DFT results

Y3Al5O12 garnet, tungsten dopant on an aluminum site (WAl), substitutional site 16a, coordination number 6 with O ligands, mean bond length at the site 1.92 Å; r2SCAN (remark: the spin is unsure); W local moment for q = +1 (PAW sphere): 1.69 μB; W local moment for q = 0 (PAW sphere): 2.50 μB; W local moment for q = -1 (PAW sphere): 1.91 μB
hexagonal La2O3, tungsten dopant on a lanthanum site (WLa); r2SCAN (remark: the spin is unsure); W local moment for q = 0 (PAW sphere): 0.78 μB; W local moment for q = -1 (PAW sphere): 1.51 μB
1T-HfS2 (P-3m1), W on Hf's site; r2SCAN+rVV10 (remark: the spin is unsure); W local moment for q = -1 (PAW sphere): 2.06 μB
wurtzite AlN, tungsten dopant on an aluminum site (WAl); r2SCAN (remark: the spin is unsure); W local moment for q = +1 (PAW sphere): 1.57 μB; W local moment for q = -2 (PAW sphere): 2.93 μB
ZnTe (#216), tungsten interstitial defect (W(i)); r2SCAN+rVV10 (remark: the spin is unsure; a lower state may be missing); W local moment for q = +1 (PAW sphere): 0.80 μB
HfZrO4 (#4), tungsten dopant on a zirconium site (WZr), ordered alloy; r2SCAN (remark: the spin is unsure); W local moment for q = +1 (PAW sphere): 0.84 μB; W local moment for q = 0 (PAW sphere): 1.66 μB; W local moment for q = -2 (PAW sphere): 1.63 μB; W local moment for q = -3 (PAW sphere): 0.86 μB
cubic Sc2O3, tungsten dopant on a scandium site (WSc), substitutional site 8a, coordination number 6 with O ligands, mean bond length at the site 2.12 Å; r2SCAN (remark: the spin is unsure); W local moment for q = +1 (PAW sphere): 1.63 μB; W local moment for q = 0 (PAW sphere): 2.41 μB; W local moment for q = -1 (PAW sphere): 1.86 μB
zincblende AlP, tungsten interstitial defect (W(i)); r2SCAN (remark: the spin is unsure; a lower state may be missing); W local moment for q = +1 (PAW sphere): 0.66 μB
monoclinic As2Se3, tungsten interstitial defect (W(i)); r2SCAN+rVV10 (remark: the spin is unsure; a lower state may be missing); W local moment for q = +1 (PAW sphere): 0.43 μB